Q: What does r2SCAN+D3(BJ)-ATM give for cadmium replacing calcium in α-ThSi2-type CaSi$_2$ (1 in 18)?
A: The N(E) within ~0.4 eV of E$_F$ is 0.274 states/eV per atom.

Q: What does r2SCAN+SOC give for neutral antisite tantalum on the hafnium sublattice in HfTa$_2$C$_2$ (Immm, no. 71) (35-atom cell)?
A: The N(E) within ~0.4 eV of E$_F$ is 0.305 states/eV per atom.

Q: What does WC give for neutral carbon in an interstitial position in CaZn (Cmcm, no. 63) (24-atom cell, Zn-rich) (remark: doubtful: it includes the strain energy of another functional's geometry)?
A: The ΔE$_f$ is 1.09 eV.

Q: What does DFT (PBEsol) give for a neutral Au-on-Rh antisite (11-fold site) in Ti3Rh4Au (R-3m) (32-atom cell)?
A: The N(E) within ~0.4 eV of E$_F$ is 0.797 states/eV per atom.

Task: estimate the DFT (r2SCAN) result for Mn$_3$SnC (Cmcm, no. 63) (remark: doubtful).
Answer: volume per atom 13.5 Å³/atom

Task: estimate the OFR2 result for Ba3Mg4Au4 (Immm) (remark: doubtful: it includes the strain energy of another functional's geometry).
Answer: formation energy per atom -0.58 eV per atom

Q: What does r2SCAN+D3(BJ) give for sulfur replacing nitrogen (site 1 of 2) in CoN$_2$O$_2$I (Pnma, no. 62) (1 in 16)?
A: The lattice constant a is 10.44 Å, the b-axis length is 3.842 Å, the lattice parameter c is 12.48 Å, the d$_{avg}$ (doped site to nearest atom) is 1.475 Å and the change in average atomic volume is 1.081 %.

Q: What does DFT (r2SCAN) give for the neutral manganese vacancy in BaYMn$_4$P$_4$ (P4/mmm, no. 123) (40-atom cell) (remark: doubtful: the cells may be in different spin or electronic states, so their differences needn't come from the stated change)?
A: The net spin magnetisation per cell is 29.86 μB.